| compound | space group | case | functional | remark | result |
|---|---|---|---|---|---|
| ferroelectric orthorhombic HfO2 | - | C incorporated on the O sublattice next to N incorporated on the O sublattice (CO–NO), lowest-energy structure taken separately for each charge | DD-r²SCAN | not checked against measurements | relaxation volume (charge +1, Fermi level at the valence band top) 4.8 Å³; relaxation volume (charge +1, Fermi level at the conduction band bottom) 6.7 Å³; slope of the formation energy with tensile biaxial strain in the (001) plane (charge +1, Fermi level at the valence band top) -309 meV/%; slope of the formation energy with tensile strain under uniaxial stress along [100] (charge +1, Fermi level at the valence band top) -143 meV/% |
| TaN | P-6m2, hexagonal | Br_i migration, equilibrium configuration Br replacing N (host N ejected), highest transition state on the [001] path, Br with 3 N and 6 Ta nearest neighbours | DFT-r2SCAN | rough, from a coarse k-mesh | relaxation volume 26.0 Å³ |
| GaN | - | As incorporated on the N sublattice next to P incorporated on the N sublattice (AsN–PN), lowest-energy structure taken separately for each charge | DD-r²SCAN | not checked against measurements | relaxation volume (charge +2, Fermi level at the valence band top) 29.2 Å³; relaxation volume (charge +2, Fermi level at the conduction band bottom) 41.3 Å³; slope of the formation energy with tensile biaxial strain in the (001) plane (charge +2, Fermi level at the valence band top) -479 meV/%; slope of the formation energy with tensile strain under uniaxial stress along [100] (charge +2, Fermi level at the valence band top, minimum over orientations) -250 meV/%; slope of the formation energy with tensile strain under uniaxial stress along [100] (charge +2, Fermi level at the valence band top, maximum over orientations) 13 meV/% |
| C-type Y2O3 | - | Al incorporated on the Y sublattice next to F incorporated on the O sublattice (AlY–FO), lowest-energy structure taken separately for each charge | DFT-HSE06 | not checked against measurements | relaxation volume (charge 0) -10.1 Å³ |
| GaSb | - | Ga antisite on the Sb site (GaSb), lowest-energy structure taken separately for each charge | HSEsol | not checked against measurements | relaxation volume (charge -2, Fermi level at the valence band top) -8.1 Å³; relaxation volume (charge -2, Fermi level at the conduction band bottom) -53.8 Å³; slope of the formation energy with tensile biaxial strain in the (001) plane (charge -2, Fermi level at the valence band top) 33 meV/%; slope of the formation energy with tensile strain under uniaxial stress along [110] (charge -2, Fermi level at the valence band top) 16 meV/% |
| 4H-SiC | - | Ga incorporated on the Si sublattice next to a C vacancy (GaSi–VC), lowest-energy structure taken separately for each charge | DD-r²SCAN | not checked against measurements | relaxation volume (charge +1, Fermi level at the valence band top) 2.0 Å³; relaxation volume (charge +1, Fermi level at the conduction band bottom) 2.5 Å³; slope of the formation energy with tensile biaxial strain in the (001) plane (charge +1, Fermi level at the valence band top) -66 meV/%; slope of the formation energy with tensile strain under uniaxial stress along [100] (charge +1, Fermi level at the valence band top, minimum over orientations) -42 meV/%; slope of the formation energy with tensile strain under uniaxial stress along [100] (charge +1, Fermi level at the valence band top, maximum over orientations) -18 meV/% |
| HfZrO4 | Pc, monoclinic | W incorporated on the Hf sublattice next to Y incorporated on the Hf sublattice (WHf–YHf), ordered alloy, ground-state structure in each charge state | DFT-r2SCAN | not checked against measurements | relaxation volume (charge -1, Fermi level at the valence band top) 5.2 Å³; relaxation volume (charge -1, Fermi level at the conduction band bottom) 3.1 Å³ |
| cubic BAs | F-43m, cubic | Ti incorporated on the B sublattice (TiB), lowest-energy structure taken separately for each charge | DFT-r2SCAN | not checked against measurements | relaxation volume (charge +1, Fermi level at the valence band top) 14.8 Å³; relaxation volume (charge +1, Fermi level at the conduction band bottom) 13.7 Å³; slope of the formation energy with tensile biaxial strain in the (001) plane (charge +1, Fermi level at the valence band top) -200 meV/%; slope of the formation energy with tensile strain under uniaxial stress along [110] (charge +1, Fermi level at the valence band top, minimum over orientations) -170 meV/%; slope of the formation energy with tensile strain under uniaxial stress along [110] (charge +1, Fermi level at the valence band top, maximum over orientations) -26 meV/% |
| α-Al2O3 | R-3c | Hf on Al's site next to Zn on Al's site, in its lowest form at each charge | DFT-r2SCAN | not checked against measurements | relaxation volume (charge 0) 15.4 Å³; slope of the formation energy with tensile biaxial strain in the (001) plane (charge 0) -437 meV/%; slope of the formation energy with tensile strain under uniaxial stress along [100] (charge 0) -154 meV/% |
| wurtzite AlN | P63mc | Ca on Al's site next to Hf on Al's site, in its lowest form at each charge | DD-r²SCAN | not checked against measurements | relaxation volume (charge -1, Fermi level at the valence band top) 21.9 Å³; relaxation volume (charge -1, Fermi level at the conduction band bottom) 14.9 Å³; slope of the formation energy with tensile biaxial strain in the (001) plane (charge -1, Fermi level at the valence band top) -654 meV/%; slope of the formation energy with tensile strain under uniaxial stress along [100] (charge -1, Fermi level at the valence band top, minimum over orientations) -237 meV/%; slope of the formation energy with tensile strain under uniaxial stress along [100] (charge -1, Fermi level at the valence band top, maximum over orientations) -225 meV/% |
| CuAu-I ordered InGaAs2 | - | interstitial Pd atom (Pd_i), atomically ordered alloy, minimum-energy site along the migration pathway | DFT-HSE06 | a rival form or path lies close; not checked against measurements | relaxation volume (charge 0) 7.1 Å³ |
| Au | Fm-3m, cubic | C_i migration, at the top of the highest barrier on the 3D diffusion pathway, 3 Au neighboring C | DFT-r2SCAN | rough, from a coarse k-mesh | relaxation volume 11.4 Å³ |
| zircon-type HfSiO4 | - | B incorporated on the Si sublattice next to a Si antisite on the Hf site (BSi–SiHf), lowest-energy structure taken separately for each charge | DD-r²SCAN | not checked against measurements | relaxation volume (charge -1, Fermi level at the valence band top) -14.2 Å³; relaxation volume (charge -1, Fermi level at the conduction band bottom) -18.1 Å³; slope of the formation energy with tensile biaxial strain in the (001) plane (charge -1, Fermi level at the valence band top) 429 meV/%; slope of the formation energy with tensile strain under uniaxial stress along [100] (charge -1, Fermi level at the valence band top, minimum over orientations) 147 meV/%; slope of the formation energy with tensile strain under uniaxial stress along [100] (charge -1, Fermi level at the valence band top, maximum over orientations) 260 meV/% |
| rhombohedral LaAlO3 | R-3c | Co on Al's site, in its lowest form at each charge | DFT-HSE06 | rough, as the host's stress is far from linear; not checked against measurements | relaxation volume (charge -1, Fermi level at the valence band top) 9.2 Å³; relaxation volume (charge -1, Fermi level at the conduction band bottom) 10.7 Å³ |
| MgO | - | Al incorporated on the Mg sublattice next to a Mg vacancy (AlMg–VMg), lowest-energy structure taken separately for each charge | HSEsol | not checked against measurements | relaxation volume (charge 0) -2.9 Å³ |
| monoclinic ZrO2 | P2_1/c, monoclinic | Cl incorporated on the O sublattice next to La incorporated on the Zr sublattice (ClO–LaZr), lowest-energy structure taken separately for each charge | DFT-HSE06 | not checked against measurements | relaxation volume (charge +2, Fermi level at the valence band top) 20.1 Å³; relaxation volume (charge +2, Fermi level at the conduction band bottom) 18.9 Å³; slope of the formation energy with tensile biaxial strain in the (001) plane (charge +2, Fermi level at the valence band top) -284 meV/%; slope of the formation energy with tensile strain under uniaxial stress along [100] (charge +2, Fermi level at the valence band top) -97 meV/% |
| rock-salt TaC | - | interstitial He atom (He_i), lowest-energy state along the hop path | DFT-PBEsol | not checked against measurements | relaxation volume 5.4 Å³ |
| diamond cubic Si | Fd-3m | Au on Si's site next to interstitial C, in its lowest form at each charge | DFT-r2SCAN | the spin is unsure | relaxation volume (charge 0) 6.7 Å³; slope of the formation energy with tensile biaxial strain in the (001) plane (charge 0, minimum over orientations) -132 meV/%; slope of the formation energy with tensile biaxial strain in the (001) plane (charge 0, maximum over orientations) 109 meV/%; slope of the formation energy with tensile strain under uniaxial stress along [110] (charge 0, minimum over orientations) -106 meV/%; slope of the formation energy with tensile strain under uniaxial stress along [110] (charge 0, maximum over orientations) 100 meV/% |
| GaAs | - | Ga antisite on the As site next to O incorporated on the As sublattice (GaAs–OAs), lowest-energy structure taken separately for each charge | DD-r²SCAN | - | relaxation volume (charge 0) -9.8 Å³; slope of the formation energy with tensile biaxial strain in the (001) plane (charge 0, minimum over orientations) 31 meV/%; slope of the formation energy with tensile biaxial strain in the (001) plane (charge 0, maximum over orientations) 69 meV/%; slope of the formation energy with tensile strain under uniaxial stress along [110] (charge 0, minimum over orientations) -32 meV/%; slope of the formation energy with tensile strain under uniaxial stress along [110] (charge 0, maximum over orientations) 89 meV/% |
| cubic diamond (C) | - | substitutional Cr impurity (CrC), lowest-energy structure taken separately for each charge | DD-r²SCAN | - | relaxation volume (charge -1, Fermi level at the valence band top) 10.1 Å³; relaxation volume (charge -1, Fermi level at the conduction band bottom) 9.3 Å³; slope of the formation energy with tensile biaxial strain in the (001) plane (charge -1, Fermi level at the valence band top, minimum over orientations) -557 meV/%; slope of the formation energy with tensile biaxial strain in the (001) plane (charge -1, Fermi level at the valence band top, maximum over orientations) -478 meV/%; slope of the formation energy with tensile strain under uniaxial stress along [110] (charge -1, Fermi level at the valence band top, minimum over orientations) -276 meV/%; slope of the formation energy with tensile strain under uniaxial stress along [110] (charge -1, Fermi level at the valence band top, maximum over orientations) -237 meV/% |
| hexagonal La2O3 | - | Hf incorporated on the La sublattice next to Hf incorporated on the La sublattice (HfLa–HfLa), lowest-energy structure taken separately for each charge | DFT-r2SCAN | not checked against measurements | relaxation volume (charge 0) -6.0 Å³; slope of the formation energy with tensile biaxial strain in the (001) plane (charge 0) 212 meV/%; slope of the formation energy with tensile strain under uniaxial stress along [100] (charge 0, minimum over orientations) -47 meV/%; slope of the formation energy with tensile strain under uniaxial stress along [100] (charge 0, maximum over orientations) 84 meV/% |
| zinc-blende ZnSe | F-43m | Li on Zn's site, in its lowest form at each charge | DFT-HSE06 | not checked against measurements | relaxation volume (charge -1, Fermi level at the valence band top) -1.2 Å³; relaxation volume (charge -1, Fermi level at the conduction band bottom) -12.7 Å³; slope of the formation energy with tensile biaxial strain in the (001) plane (charge -1, Fermi level at the valence band top) 4 meV/%; slope of the formation energy with tensile strain under uniaxial stress along [110] (charge -1, Fermi level at the valence band top) 2 meV/% |
| IrSi | Pnma | Ar trapped at a vacancy of Ir, Ar next to 1 Ir and 5 Si, host Si displaced off the lattice sites | DFT-r2SCAN | rough, from a coarse k-mesh | relaxation volume 12.4 Å³ |
| InP | - | interstitial Ni atom (Ni_i), lowest-energy state along the hop path | DFT-PBEsol | the same calculation in r2SCAN missed its lab check | relaxation volume (charge 0) 3.7 Å³ |